Simulation summary

Mg2YAs2, (11-20) film, about 11 Å thick (on the ordered crystal's own axes), with In for the outermost Mg | TASK | vacuum work function 3.16 eV
NbS8Sn2Zr [Pm, monoclinic] | r2SCAN+D3(BJ) | cell parameter a 6.427 Å | unit-cell edge length b 3.607 Å | lattice parameter c 11.73 Å
CuGaNSr [P4/nmm, tetragonal], (100) surface, 11.2 Å slab | HSE (remark: doubtful) | vacuum work function 2.62 eV
H2MnAsO5 [C2/c], neutral H vacancy, 36-atom cell, from the pure elements | GGA-PBEsol (remark: not the ground state) | E_form 1.39 eV
CaIn2Pd4 [I4/mcm, tetragonal], (101) surface, 11.6 Å slab | HSE | vacuum work function 3.90 eV
CaO6S2, sheet | GGA-PBEsol | calculated largest eigenvalue gap in the neighborhood of the Fermi level 5.975 eV | calculated energy of the lowest unoccupied state relative to the highest occupied state 5.975 eV
Fe3Mg2P [R-3m, rhombohedral], indium incorporated on the magnesium sublattice, 12.5% In doping | GGA-PBEsol (remark: not the ground state) | cell parameter a 4.913 Å | lattice parameter c 11.05 Å | average distance from the impurity site to the 16 nearest atoms 2.858 Å | relative change in volume per atom 0.741 %
AlFe3Y2 [R-3m, rhombohedral], neutral antisite iron on the aluminum sublattice, calculated in a cell of 24 atoms | HSE (remark: doubtful) | net spin magnetization integrated over the cell 30.08 μB
AlN2SiTi4 [P-6m2, hexagonal], neutral antisite nitrogen on the silicon sublattice, 32-atom supercell, referenced to the pure elements | SevenNet-l3i5 (machine-learned potential) | E_form 1.21 eV
BiCu [Pmma, orthorhombic], sheet, 2-layer slab | LDA (remark: doubtful) | vacuum work function 4.17 eV
CoIrLaP2 [I-4m2, tetragonal] | HSE | bulk modulus B_0 140 GPa
La2MgOY [P4/mmm, tetragonal], neutral antisite yttrium on the lanthanum sublattice, 30-atom supercell, referenced to the pure elements | vdW-DF-cx (remark: doubtful: it includes the strain energy of another functional's geometry) | E_form 0.11 eV
Zr4FeAg, (110) film, about 9 Å thick, with Ta for the outermost Zr | GGA-PBEsol | vacuum work function 3.77 eV
SiC2N4 [Pn-3m], Ir substituting for Si, 1 in 8 | r²SCAN | substitution energy E_sub 8.57 eV
HfN4TiZr2 [P4mm, tetragonal], (110) surface, 4.5 Å slab | optB88-vdW | density of states within about 0.2 eV of the Fermi energy 0.517 states/eV per atom
CoFe6 [R-3m, rhombohedral], (0001) surface, 17.0 Å slab | GGA-PBEsol | mean NN distance 2.378 Å | separation of the film's two opposite outermost atomic planes 15.89 Å | closest atom–atom distance 2.305 Å